Crystal  Symmetry  Case  Functional  Remark  Calculated smallest direct gap [eV]  measured
Ge7S2Se5  C2/m  -  mBJ  doubtful: the gap is so narrow that the bands may be crossed or inverted  0.036  -
Cu2 Ga1 In1 Se4  No. 82  -  HSE06  -  1.076  -
CuAu-ordered Ga2PAs  -  (001) biaxial strain, ε = -0.5%  PBE  -  0.832  GaP0.5As0.5 (alloy, F-43m): smallest direct gap 2.04 eV (polycrystal, 1e+17 carriers per cm³, 300 K, electroreflectance)
Cd1 O7 Pb1 Si2  No. 5  -  PBE  -  1.309  -